Simulation summary

crystal, symmetry, method, result
YHfZn17, R3m, r²SCAN, interband ε2 (3 eV) 27; interband ε2 (5 eV) 5.9
B1 Ca1 Pd2 Pt1, P4mm, r²SCAN, interband ε2 (3 eV) 12; interband ε2 (5 eV) 4.8
Ag1 Fe1 Zn2, R-3m, r²SCAN, interband ε2 (0.5 eV) 78; interband ε2 (0.75 eV) 76; interband ε2 (1 eV) 81; interband ε2 (1.25 eV) 47; interband ε2 (1.5 eV) 25; interband ε2 (2 eV) 18
Ba5Mg4Au4, I4/m, r²SCAN, interband ε2 (3 eV) 5.6; interband ε2 (5 eV) 4.8
Cu6 Pd1 Sn1, P-6m2, r²SCAN, interband ε2 (0.5 eV) 96; interband ε2 (0.75 eV) 45; interband ε2 (1 eV) 47; interband ε2 (1.25 eV) 43; interband ε2 (1.5 eV) 32; interband ε2 (2 eV) 16
Pt9 Sc1 Ti2, P4/mmm, r²SCAN, interband ε2 (3 eV) 33; interband ε2 (5 eV) 7.3
Ca2MgSn9, P4/mmm, r²SCAN, interband ε2 (3 eV) 7.7; interband ε2 (5 eV) 3.9
Co2 La2 Si1, C2/c, r²SCAN, interband ε2 (3 eV) 15; interband ε2 (5 eV) 7.7
MgGa5, P-62m, r²SCAN, interband ε2 (0.5 eV) 109; interband ε2 (0.75 eV) 151; interband ε2 (1 eV) 118; interband ε2 (1.25 eV) 59; interband ε2 (1.5 eV) 33; interband ε2 (2 eV) 14
Ag1 Se2 Te1, I4/mmm, r²SCAN, interband ε2 (0.5 eV) 107; interband ε2 (0.75 eV) 71; interband ε2 (1 eV) 33; interband ε2 (1.25 eV) 16; interband ε2 (1.5 eV) 8.3; interband ε2 (2 eV) 3.7
Au2 Ca5 Ga1, I4/mcm, r²SCAN, interband ε2 (0.5 eV) 75; interband ε2 (0.75 eV) 41; interband ε2 (1 eV) 30; interband ε2 (1.25 eV) 26; interband ε2 (1.5 eV) 19; interband ε2 (2 eV) 11
Al2 Ba1 Zn6, P4/mmm, r²SCAN, interband ε2 (0.5 eV) 78; interband ε2 (0.75 eV) 89; interband ε2 (1 eV) 49; interband ε2 (1.25 eV) 37; interband ε2 (1.5 eV) 36; interband ε2 (2 eV) 25